Simulation summary

Q: What does r2SCAN meta-GGA give for tetragonal Pd2 Sc2 Sn1 (#127)?
A: The nearest neighbours (Sc–Pd) is 2.72 Å and the nearest neighbours (Pd–Sn) is 2.94 Å.

Q: What does r2SCAN meta-GGA give for rhombohedral Ag15 Mg2 Sr2 (#166)?
A: The nearest neighbours (Ag–Ag) is 2.79 Å, the nearest neighbours (Mg–Mg) is 2.93 Å and the nearest neighbours (Sr–Ag) is 3.41 Å.

Q: What does r2SCAN+rVV10 give for Y8SbAs3Te4 (R-3m)?
A: The nearest neighbours (Y–As) is 2.87 Å, the nearest neighbours (Y–Sb) is 2.98 Å and the nearest neighbours (Y–Te) is 3.06 Å.

Q: What does r2SCAN meta-GGA give for tetragonal Ge2 Te1 Zr5 (#140)?
A: The nearest neighbours (Zr–Ge) is 2.76 Å and the nearest neighbours (Zr–Te) is 2.99 Å.

Q: What does r2SCAN meta-GGA give for monoclinic Co2 Ga4 Ti3 (#12)?
A: The nearest neighbours (Co–Ga) is 2.36 Å and the nearest neighbours (Ti–Ga) is 2.67 Å.

Task: estimate the r2SCAN meta-GGA result for hexagonal Al1 Au1 Hf1 (#189).
Answer: nearest neighbours (Au–Al) 2.59 Å and nearest neighbours (Hf–Au) 2.84 Å

Q: What does r2SCAN+rVV10 give for triclinic C20H13ClN2O3S (#2)?
A: The nearest neighbours (C–S) is 1.77 Å.

Q: What does r2SCAN+rVV10 give for orthorhombic Cl19 Li1 Nb6 (#51)?
A: The nearest neighbours (Nb–Cl) is 2.39 Å and the nearest neighbours (Li–Cl) is 2.49 Å.

Q: What does r2SCAN+U give for rhombohedral Cu1 H1 O4 P1 (#148)?
A: The nearest neighbours (H–O) is 0.99 Å, the nearest neighbours (P–O) is 1.52 Å and the nearest neighbours (Cu–O) is 1.93 Å.

Task: estimate the r2SCAN meta-GGA result for tetragonal As4 La2 Ni3 Pd1 (#115).
Answer: nearest neighbours (Ni–As) 2.40 Å, nearest neighbours (Pd–As) 2.52 Å and nearest neighbours (La–As) 3.19 Å

Task: estimate the r2SCAN meta-GGA result for orthorhombic ordered Hg0.5Zn0.5S (#31).
Answer: nearest neighbours (Zn–S) 2.32 Å and nearest neighbours (Hg–S) 2.54 Å

Task: estimate the r2SCAN meta-GGA result for CoRhIr6 (P4/mmm).
Answer: nearest neighbours (Co–Ir) 2.68 Å, nearest neighbours (Ir–Ir) 2.68 Å and nearest neighbours (Rh–Ir) 2.70 Å